Q: What does r²SCAN give for aluminum diboride [Cmcm]?
A: The E_form is -0.03 eV per atom.
Experiment gives AlB2 (hexagonal, P6/mmm) a formation enthalpy of -67 kJ/mol.

Q: What does r²SCAN+U give for V₂CaO₄ [Fddd]?
A: The E_form is -2.73 eV per atom.

Task: estimate the r²SCAN result for InYO₂ [Cm].
Answer: E_form -2.52 eV per atom

Task: estimate the r²SCAN result for AlZrMg₂B₈ [P6/mmm].
Answer: E_form -0.38 eV per atom

Q: What does r²SCAN+rVV10 give for Bi₄BaCs₃O₁₂ [Im3̄m]?
A: The E_form is -1.47 eV per atom.

Task: estimate the r²SCAN result for Ta₃Ti₃N₇ [R3].
Answer: E_form -1.57 eV per atom

Q: What does r²SCAN give for ZnGa2O4 [P4122]?
A: The E_form is -1.97 eV per atom.

Q: What does r²SCAN give for Pd₂Ba₂CsSi₁₅ [Imma] (NM calculation)?
A: The E_form is -0.20 eV per atom.

Task: estimate the r²SCAN result for Zr₈N₇ [C2/m].
Answer: E_form -1.84 eV per atom

Task: estimate the r²SCAN+rVV10 result for Ag2VO2(AsO4) [P-1].
Answer: E_form -1.46 eV per atom

Q: What does r²SCAN give for Hf₂BiLaO₇ [Cc]?
A: The E_form is -3.25 eV per atom.

Task: estimate the r²SCAN+rVV10 result for SnZn₂HgCs₂Te₆ [C2/c].
Answer: E_form -0.66 eV per atom

Task: estimate the r²SCAN+rVV10 result for BeGaAsTe [Pmn21].
Answer: E_form -0.36 eV per atom

Q: What does r²SCAN give for Sn₂CuCoHf₂ [P4̄m2]?
A: The E_form is -0.44 eV per atom.

Q: What does r²SCAN+rVV10 give for SnCu₂RaTe₄ [P3₁21]?
A: The E_form is -0.59 eV per atom.

Task: estimate the r²SCAN result for MnFe2Rh3 [P-3m1].
Answer: E_form -0.33 eV per atom